Computed values

When Mo substituting for Nb in Ta6Nb2CN3 (P2/m) (1 in 4) is calculated with HSE06, the ΔE_sub is 1.17 eV.
When P substituting for C in Hf3Zr2CN4 (I4mm) (1 in 5) is calculated with HSE06, the ΔE_sub is 1.71 eV.
We ran HSE06+D3(BJ) on an As-for-S substitution (AsS) in Sb2SSe2 (R3m) (sublattice concentration 1/7) and found that its ΔE_sub is 1.04 eV.
We ran PBEsol on a Bi-for-Co substitution (BiCo) in rubidium cobalt trichloride (P6_3/mmc) (sublattice concentration 1/6) and found that its ΔE_sub is -0.61 eV.
When Y substituting for La (4-fold site) in La5Ru2Sn (Fmmm) (1 in 20) is calculated with HSE06 (remark: doubtful: it includes the strain energy of another functional's geometry), the ΔE_sub is -0.08 eV.
When Si substituting for Bi (site 1 of 3) in Bi3InSe6 (Cm) (1 in 9) is calculated with PBEsol (remark: doubtful: it includes the strain energy of another functional's geometry), the ΔE_sub is 1.05 eV.
When I substituting for Se in Y2Ga2Se (R-3m) (1 in 7) is calculated with r2SCAN+SOC (remark: doubtful: it includes the strain energy of another functional's geometry), the ΔE_sub is 2.08 eV.
We ran r2SCAN+D3(BJ)-ATM on a Bi-for-Te substitution (BiTe) (site 1 of 2) in titanium(IV) telluride (P6_3mc) (sublattice concentration 1/16) and found that its ΔE_sub is 1.40 eV.
When a Cu-for-Sn substitution (CuSn) in PbSnS2 (R-3m) (sublattice concentration 1/8) is calculated with r2SCAN+rVV10+SOC (remark: doubtful: it includes the strain energy of another functional's geometry), the ΔE_sub is 0.90 eV.
When Cd substituting for In in InGa5S6 (P3m1) (1 in 4) is calculated with MACE-MPA-0+D3(BJ) (machine-learned potential), the ΔE_sub is 0.71 eV.
When a Zr-for-Ti substitution (ZrTi) (site 3 of 3) in HfNbTi3C5 (R3m) (sublattice concentration 1/12) is calculated with PBEsol, the ΔE_sub is 0.31 eV.
We ran MS-PBEl on an Al-for-Si substitution (AlSi) in BaIr4Si4 (I4/m) (sublattice concentration 1/12) (remark: doubtful: it includes the strain energy of another functional's geometry) and found that its ΔE_sub is -0.02 eV.
We ran SG4 on Se substituting for P (next to 4 In) in In4AlP4Sb (I-4m2) (1 in 12) (remark: doubtful: it includes the strain energy of another functional's geometry) and found that its ΔE_sub is 0.19 eV.
When a Ni-for-N substitution (NiN) in platinum dinitride (Pa-3) (sublattice concentration 1/16) is calculated with HSE06, the ΔE_sub is 4.08 eV.
We ran PBEsol+D3(BJ) on an I-for-S substitution (IS) in a sheet of InBiS (sublattice concentration 1/12) (remark: doubtful: it includes the strain energy of another functional's geometry) and found that its ΔE_sub is 0.74 eV.
We ran MS-PBEl on a Pt-for-Ag substitution (PtAg) in Ba5Ag (P4/mmm) (sublattice concentration 1/4) and found that its ΔE_sub is -0.67 eV.
We ran PBEsol on an Al-for-Zn substitution (AlZn) in B2 YbZn (Pm-3m) (sublattice concentration 1/16) and found that its ΔE_sub is 0.01 eV.
We ran r2SCAN+D3(BJ)+SOC on a Ga-for-Si substitution (GaSi) (5-fold site) in YIrSi3 (I4mm) (sublattice concentration 1/15) (remark: doubtful: it includes the strain energy of another functional's geometry) and found that its ΔE_sub is 0.27 eV.
When a Fe-for-In substitution (Fe_In) in wolframite-type indium orthovanadate (P2/c) (sublattice concentration 1/4) is calculated with r2SCAN, the ΔE_sub is 0.75 eV.
When Se substituting for Sb (site 4 of 7) in InGa5AlSb7 (Cm) (1 in 21) is calculated with r2SCAN+SOC (remark: doubtful: it includes the strain energy of another functional's geometry), the ΔE_sub is 0.05 eV.
We ran HSE06 on a Br-for-S substitution (BrS) in uranium(IV) oxysulfide (P4/nmm) (sublattice concentration 1/8) (remark: doubtful: it includes the strain energy of another functional's geometry) and found that its ΔE_sub is 0.57 eV.
When Nb substituting for Hf (site 1 of 3) in Hf5RuZn4 (P4/mmm) (1 in 20) is calculated with PBEsol (remark: doubtful), the ΔE_sub is 0.60 eV.
When Ir substituting for Ru in TaRuRh2 (P4/mmm) (1 in 8) is calculated with SevenNet-0 (machine-learned potential), the ΔE_sub is -0.78 eV.
When a Sn-for-Si substitution (SnSi) in magnesium metasilicate post-perovskite (Cmcm) (sublattice concentration 1/12) is calculated with HSE06, the ΔE_sub is 4.46 eV.